DFT results

Crystal	Space group	Functional	Result
InTi₆Sb	Pm3̄	r²SCAN	electrons per atom (filled shells, Sb 5s) 1.5; band centre from the Fermi level (filled shells, Sb 5s) -10.68 eV; electrons per atom (filled shells, Sb 5p) 3.8; band centre from the Fermi level (filled shells, Sb 5p) -4.07 eV
GaAg₂BaF₈	P1̄	r²SCAN	electrons per atom (filled shells, Ga 4p) 0.5; band centre from the valence band top (filled shells, Ga 4p) -4.88 eV; electrons per atom (filled shells, F 2p) 5.7; band centre from the valence band top (filled shells, F 2p) -3.50 eV
UCrAlO₆	P3̄1c	r2SCAN+U	electrons per atom (filled shells, Al 3p) 0.6; band centre from the valence band top (filled shells, Al 3p) -4.74 eV; electrons per atom (filled shells, Cr 3d) 4.1; band centre from the valence band top (filled shells, Cr 3d) -2.20 eV; electrons per atom (filled shells, U 6d) 1.6; band centre from the valence band top (filled shells, U 6d) -4.44 eV
Bi₂In₂Pd₃	R3̄m	r2SCAN+rVV10	electrons per atom (filled shells, Pd 4d) 9.4; band centre from the Fermi level (filled shells, Pd 4d) -3.21 eV; electrons per atom (filled shells, In 5s) 1.1; band centre from the Fermi level (filled shells, In 5s) -6.38 eV; electrons per atom (filled shells, In 5p) 2.0; electrons per atom (filled shells, Bi 6s) 1.8
Fe₄NiLa₅O₁₅	C2/m	r2SCAN+U	electrons per atom (filled shells, Fe 3d) 5.6; band centre from the Fermi level (filled shells, Fe 3d) -5.60 eV; electrons per atom (filled shells, O 2p) 5.0; band centre from the Fermi level (filled shells, O 2p) -2.70 eV
V₂ZnTe₄	I4₁/amd	r2SCAN+rVV10	electrons per atom (filled shells, Te 5p) 4.7; band centre from the Fermi level (filled shells, Te 5p) -2.83 eV
CrGaMgO₄	P4₁22	r2SCAN+U	electrons per atom (filled shells, O 2p) 5.1; band centre from the valence band top (filled shells, O 2p) -3.18 eV
MgMn₂P₂O₈F₂	P1	r2SCAN+U	electrons per atom (filled shells, F 2p) 5.7; band centre from the valence band top (filled shells, F 2p) -4.60 eV
BaLa2Co3O9	P-3	r2SCAN+U	electrons per atom (filled shells, Ba 5p) 5.9; band centre from the Fermi level (filled shells, Ba 5p) -10.22 eV; electrons per atom (filled shells, La 5d) 1.1; band centre from the Fermi level (filled shells, La 5d) -2.94 eV; electrons per atom (filled shells, La 4f) 0.2; band centre from the Fermi level (filled shells, La 4f) -1.99 eV
PuInK₂Cl₆	P2₁/c	r2SCAN+U	electrons per atom (filled shells, K 3p) 6.0; band centre from the valence band top (filled shells, K 3p) -12.99 eV; electrons per atom (filled shells, In 5s) 1.9; band centre from the valence band top (filled shells, In 5s) -2.18 eV; electrons per atom (filled shells, In 5p) 0.7; electrons per atom (filled shells, Pu 6d) 1.8
Bi2SiO5	C2/c	r²SCAN	electrons per atom (filled shells, Bi 6s) 1.8; band centre from the valence band top (filled shells, Bi 6s) -7.98 eV; electrons per atom (filled shells, Bi 6p) 1.2; band centre from the valence band top (filled shells, Bi 6p) -3.87 eV; electrons per atom (filled shells, Si 3p) 0.9; band centre from the valence band top (filled shells, Si 3p) -4.23 eV
RuNiCa₂O₆	C2/m	r2SCAN+U	electrons per atom (filled shells, Ni 3d) 8.1; band centre from the Fermi level (filled shells, Ni 3d) -3.12 eV; electrons per atom (filled shells, Ru 4d) 5.4; band centre from the Fermi level (filled shells, Ru 4d) -4.90 eV; electrons per atom (filled shells, O 2p) 5.1; band centre from the Fermi level (filled shells, O 2p) -2.95 eV
ZnBaGeSe₄	Ama2	r2SCAN+rVV10	electrons per atom (filled shells, Ge 4p) 2.3; electrons per atom (filled shells, Se 4p) 4.8; band centre from the valence band top (filled shells, Se 4p) -1.73 eV
Mg₂Rb₂HF₅	P4/mmm	r²SCAN	electrons per atom (filled shells, Rb 4p) 6.0; band centre from the valence band top (filled shells, Rb 4p) -8.78 eV; electrons per atom (filled shells, H 1s) 1.7; band centre from the valence band top (filled shells, H 1s) -0.41 eV; electrons per atom (filled shells, F 2p) 5.8; band centre from the valence band top (filled shells, F 2p) -3.56 eV
AuLaSb₂	P4/nmm	r2SCAN+rVV10	electrons per atom (filled shells, Sb 5s) 1.6; band centre from the Fermi level (filled shells, Sb 5s) -9.27 eV; electrons per atom (filled shells, Sb 5p) 3.4; band centre from the Fermi level (filled shells, Sb 5p) -2.70 eV
ZnRhCaGe₂	I4̄m2	r²SCAN	electrons per atom (filled shells, Rh 4d) 8.5; band centre from the Fermi level (filled shells, Rh 4d) -2.53 eV; electrons per atom (filled shells, Zn 3d) 9.9; band centre from the Fermi level (filled shells, Zn 3d) -7.75 eV; electrons per atom (filled shells, Ge 4s) 1.5; band centre from the Fermi level (filled shells, Ge 4s) -9.16 eV
LaMg2Pd2Ga2	R-3m	r²SCAN	electrons per atom (filled shells, La 5d) 2.1; band centre from the Fermi level (filled shells, La 5d) -2.19 eV; electrons per atom (filled shells, La 4f) 0.2; band centre from the Fermi level (filled shells, La 4f) -1.55 eV; electrons per atom (filled shells, Pd 4d) 9.4; band centre from the Fermi level (filled shells, Pd 4d) -3.43 eV
Ba2FeTiO6	P3m1	r2SCAN+U	electrons per atom (filled shells, Ba 5p) 5.9; band centre from the Fermi level (filled shells, Ba 5p) -10.90 eV; electrons per atom (filled shells, Fe 3d) 5.7; band centre from the Fermi level (filled shells, Fe 3d) -5.99 eV; electrons per atom (filled shells, Ti 3d) 2.0; band centre from the Fermi level (filled shells, Ti 3d) -3.57 eV
Pd14AgBi	P4/mmm	r²SCAN	electrons per atom (filled shells, Pd 4d) 9.3; band centre from the Fermi level (filled shells, Pd 4d) -2.40 eV; electrons per atom (filled shells, Ag 4d) 9.8; band centre from the Fermi level (filled shells, Ag 4d) -4.18 eV; electrons per atom (filled shells, Bi 6s) 1.6; band centre from the Fermi level (filled shells, Bi 6s) -11.63 eV
La₉Sb₁₆Br₃	P6₃/m	r2SCAN+rVV10	electrons per atom (filled shells, La 5d) 2.1; electrons per atom (filled shells, La 4f) 0.2; band centre from the valence band top (filled shells, La 4f) -1.52 eV; electrons per atom (filled shells, Sb 5s) 1.6; band centre from the valence band top (filled shells, Sb 5s) -8.87 eV; electrons per atom (filled shells, Sb 5p) 3.4
K4HgF6	R-3c	r²SCAN	electrons per atom (filled shells, K 3p) 6.0; band centre from the valence band top (filled shells, K 3p) -10.75 eV; electrons per atom (filled shells, Hg 5d) 9.9; band centre from the valence band top (filled shells, Hg 5d) -3.94 eV; electrons per atom (filled shells, F 2p) 5.8; band centre from the valence band top (filled shells, F 2p) -1.67 eV
NiTiAs	Pnma	r²SCAN	electrons per atom (filled shells, As 4p) 3.9; band centre from the Fermi level (filled shells, As 4p) -5.14 eV
C₆H₂CdN₂O₄	P2₁/c	r2SCAN+rVV10	electrons per atom (filled shells, N 2p) 3.6; band centre from the valence band top (filled shells, N 2p) -4.08 eV; electrons per atom (filled shells, H 1s) 0.7; band centre from the valence band top (filled shells, H 1s) -5.96 eV
RhCrNb₆	I4/mmm	r²SCAN	electrons per atom (filled shells, Nb 4d) 4.2; band centre from the Fermi level (filled shells, Nb 4d) -2.10 eV; electrons per atom (filled shells, Cr 3d) 5.2; band centre from the Fermi level (filled shells, Cr 3d) -1.39 eV; electrons per atom (filled shells, Rh 4d) 8.1; band centre from the Fermi level (filled shells, Rh 4d) -3.61 eV